DFT results

Formula, Space group, Case, Functional, Remark, Result
gas-phase dissociation ZrF(NMe2) → ZrF + NMe2, -, -, CCSD(T)//ωB97X-D3(BJ), not checked against measurements; a ground state's spin is unsure, 0 K bond dissociation energy 3.74 eV
ScNiSn, Pnma, "r2SCAN structure, axes b < a < c", DFT-r2SCAN, -, areal ballistic conductance for transport normal to the (001) plane 0.318 ×10¹⁵ S/m²; areal ballistic conductance for transport normal to the (100) plane 0.422 ×10¹⁵ S/m²; areal ballistic conductance for transport normal to the (010) plane 0.509 ×10¹⁵ S/m²; areal ballistic conductance for transport normal to the (110) plane 0.481 ×10¹⁵ S/m²; areal ballistic conductance for transport normal to the (101) plane 0.390 ×10¹⁵ S/m²; areal ballistic conductance for transport normal to the (011) plane 0.472 ×10¹⁵ S/m²
Al/Sc-terminated Al₃Sc(111) with one Sc atom 0.2 Å below the surface replaced by Pd, -, -, rev-vdW-DF2, this method missed its lab check on pure metals, formation energy of substitutional Pd on the Sc site (referenced to the elemental solids) 0.53 eV; energy of the impurity at this site relative to the same kind of site 4.9 Å deep (negative means more stable here) -0.72 eV
Fe in place of Ti paired with a vacancy of O at the head-to-tail 90° domain wall on (101) in tetragonal PbTiO3, -, "charge +1, defect at (0.5, 0.5, 0.5) and (1, 0.5, 0.5) of the non-polar parent's cell, one defect per 89 Å² of wall", LDA on r2SCAN+rVV10 geometries, "not checked against measurements; the periodic cell distorts the wall's potential step; uncorrected for its images' field, which can attract the wall", defect–domain-wall binding energy (positive = attractive) 0.013 eV; magnitude of the energy change of the defect from one domain to the other 0.559 eV
metathesis reaction RuCl₄(g) + SiH₃N(CH₃)₂(g) → Ru(N(CH₃)₂)Cl₃(g) + SiH₃Cl(g), -, -, PW6B95-D3(BJ)//ωB97X-D3(BJ) (ωB97X-V for some structures), not checked against measurements; a ground state's spin is unsure, "enthalpy of activation at 298 K (singlet pathway, from separated reactants) -35.2 kJ mol⁻¹"
wurtzite GaN with Zn on 12.5% of the cation sites and Zr on 12.5% of the cation sites, -, "stress-free, one quasi-random Ga36Zn6Zr6N48 cell, single domain", DFT-PBEsol, the same calculation in r2SCAN+rVV10 missed its lab check, "piezoelectric charge coefficient (d33) 9.7 pm/V; piezoelectric charge coefficient (d31) -4.0 pm/V; piezoelectric charge coefficient (d15) -3.6 pm/V; clamped-film piezoelectric coefficient d33,f along c 6.40 pm/V"
non-crystalline HfO₂ with 6.7 surface OH groups per square nanometer, -, "pivalic acid adsorbed, A = 1.19 nm², P = 10 Pa", transition-state theory on r2SCAN+rVV10, not checked against measurements; one patch of a glass that a learned potential made, "log10 of the fractional coverage of physisorbed or chemisorbed intact molecules in equilibrium with the gas at 250 °C, not counting reactions -0.1"
α-cristobalite SiO₂(101) surface with 4.9 single silanol groups per nm², -, "band of the antisymmetric C-H stretch of CH3 bonded to Ga (4 modes per cell) at the reacting site after the step O-H* + GaMe3 → O-GaMe2* + CH4, cell area 1.6 nm²", DFT-PBEsol, not checked against measurements; the product may have lower forms, "integrated IR absorption intensity per cell, polarised along the surface normal 5.4 km/mol"
free-standing (1̄11) slab of monoclinic (P21/c) Hf₀.₅Zr₀.₅O₂ with 6 cation layers, -, "Hf and Zr in alternate planes, bare, doped with 1 La for Hf and 1 interstitial H per 44 Å² cell, dopants in the second cation layer", r2SCAN+rVV10, not checked against measurements, ⟨ECoN⟩ of La 6.6; mean distance from La to its bonded neighbours 2.363 Å; average net Bader charge per La atom 2.14 e; minimum La–H distance 3.82 Å; mean Δ(bond vector) far from dopants 0.02 Å
formation of [MoF₆]²⁻ from [MoF₅(H₂O)]⁻ and F⁻ with loss of H₂O in aqueous solution, -, -, ωB97M-V/SMD//B3LYP-D4 with no outer waters, this method missed its lab check; the method's mean absolute error on like measurements is 8.1 log units, log10 of the complex formation constant at 25 °C 14.5; ΔG° of reaction at 25 °C -82.8 kJ mol⁻¹
LaAlSi₂, P3̄m1, at the r2SCAN equilibrium geometry, r2SCAN with spin–orbit coupling + Boltzmann transport with a constant mean free path, the same calculation in r2SCAN missed its lab check; so anisotropic that a polycrystal's value can lie far from the mean, 1/(e·abs(mean RH)) at 295 K 0.558 ×10²² cm⁻³; Hall mobility μH at 295 K per nanometer of mean free path 4.68 cm²/Vs
polar orthorhombic (Pca21) ZrO2 with Lu on 6.25% of the cation sites and compensating vacancies on 1.56% of the O sites, -, "(001) film at 0% biaxial strain, one quasi-random Zr30Lu2O63 cell, single domain, axis 1 the long one and 3 along the polarization as counted from fluorite", r2SCAN+rVV10, not checked against measurements, "effective thin-film piezoelectric coefficient d33,f (substrate-clamped, along the surface normal) -3.83 pm/V"